First-principles data

## Hf3Co3Cu4 [P3m1]
r²SCAN results
net magnetization: 0.57 μB/atom

## Sc3Hf2N4 [R-3m], +1% uniaxial deformation along [0001]
r²SCAN results
electronic density of states near the Fermi level (within about 0.2 eV): 0.314 states/eV per atom
ΔE vs. the undeformed cell: 1.238 meV/atom
applied uniaxial stress (σ > 0 for tension): 2.936 GPa

## PtAu3Pd3Al [C2/c]
GGA-PBEsol results
mean bond length between the Au site and its 12 nearest neighbours: 2.791 Å

## MnCoNbSi2 [I-4m2]
HSE results
remark: not the ground state
net magnetization: 0.99 μB/atom

## RbPbGeO3F [P-6m2]
HSE results
heat of formation: -1.59 eV/atom

## Ca3Zn2As4 [C2/m]
HSE results
mean atomic volume: 22.5 Å3/atom

## Zr2Ti2CN3 [R3m], -1.2% uniaxial strain along [0001]
PBEsol+DMFT results
computed Eg: 0.00 eV

## HfMnIr2Co2Ga2 [P-4m2]
GGA-PBEsol results
heat of formation: -0.49 eV/atom

## MgHf2Ni9 [P4/mmm]
r²SCAN results
electronic density of states near the Fermi level (within about 0.4 eV): 0.574 states/eV per atom
spin polarisation of the electronic states near the Fermi level: -38.19 %
maximum spin magnetic moment on a single atom: 0.498 μ_B

## Zr4AlIn [Pmmn]
HSE12s results
electronic density of states near the Fermi level (within about 0.4 eV): 0.784 states/eV per atom

## B6As5Sb [Cm], under biaxial strain of +2% in the (001) plane, other dimensions fixed
SCAN+rVV10 results
reciprocal of the direction-averaged inverse hole effective mass: 0.243 m_e

## Na3Cu3Zn2NiO6 [P31m]
PBEsol+SOC results
net magnetization: 0.13 μB/atom

## Zr2Al3 [Fdd2], (001)-plane biaxial strain: -1%
EAM (force field) results
remark: doubtful: it relaxed to a cell whose proportions differ from the given one's by over 8%
ΔE vs. the undeformed cell: 0.993 meV/atom
mean in-plane stress σ∥ (positive = tensile): -0.816 GPa

## SrCaSn4O10 [P1]
r²SCAN results
mass per unit volume: 5.842 g/cc
average distance from each atom to its closest neighbor: 2.060 Å
a-axis lattice constant: 5.432 Å
b lattice parameter: 6.177 Å
unit-cell parameter c: 7.491 Å
mean distance between the Sn site and its first-shell neighbors: 2.047 Å

## rock-salt CdTe [Fm-3m], -1.5% biaxial strain in the (110) plane
AM05 results
electronic density of states near the Fermi level (within about 0.2 eV): 0.464 states/eV per atom
average band velocity magnitude at EF: 6.012 10⁵ m/s
ΔE vs. the undeformed cell: 3.225 meV/atom
mean in-plane stress σ∥ (positive = tensile): -1.272 GPa

## Sc6AsP2Sb3 [C2/m], (010)-plane biaxial strain: -1.5%
r²SCAN results
mean atomic volume: 21.8 Å3/atom